Calculated properties

When a (110)-oriented orthorhombic CsFe2Se3 surface (Cmcm) (14.8 Å thick layer) is calculated with GGA-PBEsol, the surface energy is 0.13 J/m2. We ran HSE on a (10-10)-oriented hexagonal Zr3IrGa5 surface (P-62m) (5.7 Å thick layer) (remark: doubtful: it includes the strain energy of another functional's geometry) and found that its surface energy is 1.70 J/m2. We ran GGA-PBEsol on a (010)-oriented orthorhombic Zr2CoSi surface (Pmc2_1) (15.9 Å thick layer) and found that its surface energy is 2.17 J/m2. We ran DFT-LDA on a (10-10)-oriented hexagonal NiCu surface (P6_3/mmc) (4.3 Å thick layer) (remark: doubtful: it includes the strain energy of another functional's geometry) and found that its surface energy is 2.60 J/m2. We ran r²SCAN on a (101)-oriented tetragonal PtCu4 surface (I4/mmm) (10.8 Å thick layer) (remark: doubtful: the cells may differ in a second way, such as a distortion that only some of them made, so their differences needn't come from the stated change) and found that its surface energy is 1.86 J/m2. We ran vdW-DF3-opt1 on a (100)-oriented tetragonal RhCu3 surface (I4/mmm) (3.7 Å thick layer) (remark: doubtful: it includes the strain energy of another functional's geometry) and found that its surface energy is 2.05 J/m2. When the (110) surface of Fe4Pt (I4/m) (9.2 Å film) is calculated with MACE-MPA-0 (machine-learned potential), the surface energy is 2.45 J/m2. We ran rev-vdW-DF2 on a (11-20)-oriented rhombohedral PtAg2Cu4 surface (R3m) (5.4 Å thick layer) (remark: doubtful: it includes the strain energy of another functional's geometry) and found that its surface energy is 1.58 J/m2. When a (10-10)-oriented hexagonal Zr3NiCu2Al3 surface (P-62m) (5.6 Å thick layer) is calculated with r²SCAN, the surface energy is 2.18 J/m2. When a (001)-oriented orthorhombic Pd8CuSi2 surface (Immm) (11.4 Å thick layer) is calculated with GGA-PBEsol, the surface energy is 1.75 J/m2. When a (0001)-oriented rhombohedral Rh3In4 surface (R-3m) (21.7 Å thick layer) is calculated with vdW-DF-cx (remark: doubtful: it includes the strain energy of another functional's geometry), the surface energy is 1.20 J/m2. When a (001)-oriented monoclinic Ti2VC2 surface (C2/m) (11.0 Å thick layer) is calculated with GGA-PBEsol, the surface energy is 2.74 J/m2. We ran PET-OMAD-S (machine-learned potential) on a (001)-oriented monoclinic Ca2In2Bi3 surface (C2/m) (10.5 Å thick layer) (remark: doubtful) and found that its surface energy is 0.40 J/m2. We ran r²SCAN on the (110) surface of TiPdNiSn (F-43m) (4.4 Å film) and found that its surface energy is 1.33 J/m2. We ran r²SCAN+D3(BJ)-ATM on a (110)-oriented orthorhombic Al2NP surface (Pmc2_1) (9.0 Å thick layer) and found that its surface energy is 1.11 J/m2. We ran GGA-PBEsol on a (100)-oriented monoclinic PtTe5 surface (P2/m) (5.1 Å thick layer) and found that its surface energy is 0.32 J/m2. When a (11-20)-oriented rhombohedral SrPuO4 surface (R-3m) (7.8 Å thick layer) is calculated with LDA+U (remark: doubtful: it includes the strain energy of another functional's geometry), the surface energy is 0.89 J/m2. When a (101)-oriented tetragonal Fe2Pt5Ni3 surface (P4/mmm) (10.6 Å thick layer) is calculated with r²SCAN, the surface energy is 2.06 J/m2. When a (001)-oriented orthorhombic Ag2PO4 surface (Fddd) (5.9 Å thick layer) is calculated with GGA-PBEsol, the surface energy is 0.59 J/m2. When a (110)-oriented cubic V2CrMn surface (Fm-3m) (8.1 Å thick layer) is calculated with HISS (remark: doubtful: it includes the strain energy of another functional's geometry), the surface energy is 3.61 J/m2. When a (110)-oriented tetragonal Ti3MoGa2 surface (P4/mmm) (11.3 Å thick layer) is calculated with r²SCAN-L (remark: doubtful: it includes the strain energy of another functional's geometry), the surface energy is 1.82 J/m2. We ran PET-OMat-S (machine-learned potential) on the (10-11) surface of ZrMn6Ge6 (P6/mmm) (7.7 Å film) and found that its surface energy is 1.47 J/m2. When a (110)-oriented monoclinic La2YCu3O6 surface (C2/m) (10.8 Å thick layer) is calculated with DFT-LDA (remark: doubtful: it includes the strain energy of another functional's geometry), the surface energy is 0.87 J/m2. When a (100)-oriented orthorhombic AuCuZn2 surface (Pmmn) (11.0 Å thick layer) is calculated with r²SCAN, the surface energy is 1.00 J/m2. We ran HSE on a (110)-oriented cubic LaYRuCu surface (F-43m) (4.9 Å thick layer) (remark: doubtful: it includes the strain energy of another functional's geometry) and found that its surface energy is 0.76 J/m2. When a (100)-oriented tetragonal ordered In0.4Al0.6Sb surface (I-4m2) (6.7 Å thick layer) is calculated with r²SCAN, the surface energy is 0.59 J/m2. We ran GGA-PBEsol on the (11-20) face of trigonal lanthanum lutetium oxide (LaLuO3) (P3m1) (3.7 Å thick layer) and found that its surface energy is 1.01 J/m2. When a (10-10)-oriented hexagonal LaCoZn surface (P-62m) (18.2 Å thick layer) is calculated with r²SCAN+rVV10, the surface energy is 1.34 J/m2. We ran HSE on the (100) face of monoclinic sodium cyanamide (Na2CN2) (C2/m) (7.1 Å thick layer) and found that its surface energy is 0.59 J/m2. We ran BLYP on a (001)-oriented orthorhombic CoPd2 surface (Immm) (4.0 Å thick layer) (remark: doubtful: it includes the strain energy of another functional's geometry) and found that its surface energy is 1.15 J/m2. When a (010)-oriented monoclinic ZrTiTe3 surface (P2_1/m) (9.5 Å thick layer) is calculated with vdW-DF3-opt2 (remark: doubtful: it includes the strain energy of another functional's geometry), the surface energy is 0.79 J/m2. We ran SOGGA on a (100)-oriented orthorhombic YCuS2 surface (Pnma) (13.3 Å thick layer) (remark: doubtful: it includes the strain energy of another functional's geometry) and found that its surface energy is 0.56 J/m2.